Calculated properties

PBEsol predicts that the (11-20) surface of ZnSiSb2 (R3m) (10.7 Å film) (remark: doubtful) has an electronic density of states near the Fermi level (within about 0.2 eV) of 0.214 states/eV per atom. PBE predicts that the CuScS$_{2}$ (11$\bar{2}$0) surface (P3m1, trigonal) (5.6 Å film) has a surface energy of 0.65 J m-2. r²SCAN gives the L21 AlRu$_{2}$Nb (110) surface (8.7 Å film) a ⟨d$_{NN}$⟩ of 2.590 Å, a film thickness measured between the outermost atomic centers of 6.683 Å and a shortest interatomic distance d$_{min}$ of 2.533 Å. PBEsol gives the Mn$_{\mathrm{W}}$ defect in MoWSi$_{4}$ (Imma, orthorhombic) (25% Mn) an a-axis length of 4.497 Å, a lattice parameter b of 7.769 Å, a unit-cell parameter c of 8.995 Å, an average bond length at the dopant site (10 nearest neighbors) of 2.555 Å and a volume change per atom of -1.651 %. PBE predicts that MoW$_{2}$S$_{5}$Se (Cm, monoclinic) has an electron effective mass of 0.65 m_e. PET-OMAD-S (machine-learned potential) gives AuZnGe$_{2}$ (Pmn2$_{1}$, orthorhombic) (remark: doubtful: it relaxed to a cell whose proportions differ from the given one's by over 8%) a volume per atom of 17.8 Å³ per atom. r²SCAN predicts that the Zr$_{3}$N$_{2}$ (0001) surface (R$\bar{3}$c, rhombohedral) (7.8 Å film) (remark: doubtful) has an electronic density of states near the Fermi level (within about 0.2 eV) of 0.442 states/eV per atom. LDA predicts that the CrCuS$_{2}$ (11$\bar{2}$0) surface (R3m, rhombohedral) (5.2 Å film) (remark: doubtful: it includes the strain energy of another functional's geometry) has a surface energy of 0.94 J m-2. LDA gives FeTeSe (Pmn2$_{1}$, orthorhombic) a volume per atom of 18.1 Å³ per atom. PBEsol predicts that the W$_{2}$Ta (001) surface (Fmmm, orthorhombic) (20.2 Å film) has an electronic density of states near the Fermi level (within about 0.2 eV) of 0.538 states/eV per atom. SevenNet-0 (machine-learned potential) gives the (0001) surface of Zn2Ti3O8 (R-3m) (14.1 Å film) a surface energy of 0.27 J m-2. r2SCAN+D4 gives Sb3GaSe4Te2 (Cm) a volume per atom of 28.3 Å³ per atom.